Calculated properties

Formula & Symmetry & System & Functional & Remark & Formation energy [eV/atom] \\
\hline
ordered Ga0.5Al0.5N & No. 156 & P3m1 ordered phase, 25% dissimilar pairs & LAK & doubtful: it includes the strain energy of another functional's geometry & -1.14 \\